Computed values

| Crystal | Space group | Case | Method | Result | measured |
|---|---|---|---|---|---|
| Ba5In4Sn4Br2 | R-3m | - | r²SCAN+rVV10 | average surface energy of the equilibrium crystal shape 0.34 J m-2; percentage of total facet area from the dominant form in the equilibrium morphology 64 %; flatness of the equilibrium crystal shape 3.83; degree of elongation of the equilibrium particle shape 1; equilibrium crystal shape (ECS) sphericity Ψ 0.69; formation energy of a 5 nm nanoparticle -0.933 eV atom⁻¹ | - |
| KLa2AlTa2O10 | C2/c, #15 | - | r2SCAN meta-GGA | net spin moment 0.00 Bohr magnetons per atom | - |
| CdIn3O5F | I212121, #24 | - | r²SCAN+rVV10 | bulk modulus B_0 154 GPa | - |
| MgNb4O10 | P1, #1 | - | G0W0@r²SCAN (with r²SCAN's spin-orbit coupling added) | minimum vertical band gap from one-shot GW with spin-orbit coupling 1.20 eV; calculated difference between the direct and fundamental band gaps (G0W0+SOC) 0.03 eV | - |
| Zn2GaF7 | P-1 | - | r2SCAN meta-GGA | mean atomic volume 11.3 Å^3/atom | - |
| Zn7Ga2Ge3O16 | P2, #3 | interstitial H (H_i) | the study of a defect in DD-RSH-CAM (with r²SCAN's lattice and size correction) | E_C − E_D of interstitial hydrogen (DD-RSH-CAM) 0.44 eV; acceptor charge transition level (CTL) of the defect above E_V in DD-RSH-CAM 4.90 eV; distance of the deepest charge transition level from the closer band edge, calculated with DD-RSH-CAM 0.44 eV; formation energy of interstitial H⁺ with the Fermi level at the valence band maximum (DD-RSH-CAM, H2 gas reference) -2.60 eV | - |
| Co4BeGeB2 | I4/mcm, #140 | - | r2SCAN meta-GGA | density 7.59 g/cm^3; E_hull (compound itself excluded from the hull) 5 meV atom⁻¹; cohesive energy E_c 5.10 eV atom⁻¹; density of states at the Fermi energy 0.27 per eV per atom | - |
| CePt3 | Pm-3m | - | r2SCAN meta-GGA | average surface energy of the equilibrium crystal shape 1.53 J m-2; flatness of the equilibrium crystal shape 1; degree of elongation of the equilibrium particle shape 1; equilibrium crystal shape (ECS) sphericity Ψ 0.94; formation energy of a 5 nm nanoparticle -0.793 eV atom⁻¹ | - |
| Ac4SbAs2N | I-42d | - | r2SCAN meta-GGA | G-modulus 28 GPa; tensile modulus 72 GPa | - |
| SrEr3Ir7Si7 | P4/nmm, #129 | - | r2SCAN meta-GGA | formation enthalpy -1.12 eV atom⁻¹ | - |
| (001) Ag3As surface | Pmmn, #59 | slab: large | RPBE | E_ad of S using RPBE -0.28 eV | - |
| Cd3AsI3 | Cmc21, #36 | - | r²SCAN+rVV10 | formation enthalpy -0.49 eV atom⁻¹ | - |
| K2C2O4·H2O | C2/c, #15 | - | r²SCAN+rVV10 | bulk modulus B_0 30 GPa | - |
| La3YTi2O10 | Pm, #6 | - | r2SCAN meta-GGA | G-modulus 55 GPa; tensile modulus 144 GPa | - |
| RbCuZnTe2 | Cm, #8 | nonmagnetic calculation | r2SCAN meta-GGA | mean atomic volume 28.5 Å^3/atom | - |
| UHf3C4 | Cmmm | - | DFT (PBEsol) | density 13.21 g/cm^3; E_hull (compound itself excluded from the hull) 23 meV atom⁻¹; density of states at the Fermi energy 0.60 per eV per atom | - |
| ordered ScSb0.5As0.5 | R-3m, #166 | - | r2SCAN meta-GGA | density 5.20 g/cm^3; E_hull (compound itself excluded from the hull) 19 meV atom⁻¹; cohesive energy E_c 4.71 eV atom⁻¹; density of states at the Fermi energy 0.15 per eV per atom | - |
| YZr2N3 | P-3m1, #164 | - | r2SCAN meta-GGA | mean atomic volume 12.8 Å^3/atom | - |
| Ga4Cr5Se12 | P2/m, #10 | - | r²SCAN+rVV10 | formation enthalpy -0.73 eV atom⁻¹ | - |
| BOF | Pca21, #29 | - | r2SCAN meta-GGA | formation enthalpy -2.76 eV atom⁻¹ | B3O3F3 (phase not stated): formation enthalpy = -2454 kJ/mol, or -2.826 eV/atom (298.15 K, solution calorimetry) |
| Bi2Ge3Se6 | Cm, #8 | - | r²SCAN+D4 | net spin moment 0.00 Bohr magnetons per atom | - |
| ordered In0.5Ga0.5N | I-42d, #122 | neutral vacancy on the N sublattice (V_N), N-rich conditions | r2SCAN meta-GGA | formation energy 1.51 eV | - |
| (11-20) Zr2In surface | P63/mmc, #194 | - | r2SCAN meta-GGA | work function φ 4.17 eV | - |
| Zr30BeIn4Bi18N | P31m, #157 | - | DFT (PBEsol) | bulk modulus B_0 104 GPa | - |